{"compound": "HCOOH(a) → CHOH(a) + O(a) on the Rh(211) surface with a preadsorbed chlorine density of 5.6 atoms/nm²", "system": "slab area 1.07 × 10⁻¹⁴ cm² per cell", "method": "RPBE//rev-vdW-DF2", "remark": "the barrier may be too high, as the path starts above the reactants' lowest state; the reactant is unbound in this method, so this means little", "Ea from the adsorbed reactant [eV]": 2.07}